DFT results

Ge4 Ni1 Pd1 Pt2 in Pm, 2 + 2 superlattice | LDA | formation energy from the elements -0.41 eV atom⁻¹
C1 F1 La1 Y1 in R3m, 1 + 1 superlattice | r2SCAN | computed band gap 0.00 eV
Ta2Nb2C2TeS in Pmn21, 2 + 2 superlattice | PBE | cell volume per atom 15.0 A^3/atom
S1 Se1 W1, two-dimensional crystal, two layers, parallel, S over W | rSCAN (remark: doubtful) | conduction band minimum below the vacuum level 3.37 eV
Mg4 S1 Se1 Te2 in P4mm | PBE (remark: doubtful) | harmonic mean of the directional hole effective masses 0.607 m_e
CdHgS2 in Pca21, 2 + 2 superlattice | Stillinger-Weber (force field) | cell volume per atom 25.0 A^3/atom
Ag1 Al1 Te2 in P3m1 | LDA | density of states within about 0.4 eV of the Fermi energy 0.229 states/eV per atom
C2 N4 Nb3 Ta3 in Pmm2, 1 + 1 superlattice | PBEsol | density of states within about 0.4 eV of the Fermi energy 0.383 states/eV per atom
InAlPSb in P3m1 | MACE-MPA-0 (machine-learned potential) | formation energy from the elements -0.24 eV atom⁻¹
Y2TaNbO8 in P-4m2, 1 + 1 superlattice | PBE | formation energy from the elements -3.17 eV atom⁻¹
TiHfCN in P4/mmm | r2SCAN | formation energy from the elements -1.49 eV atom⁻¹
EuTl2 in P63/mmc | LDA | net magnetic moment μ 2.33 μ_B/atom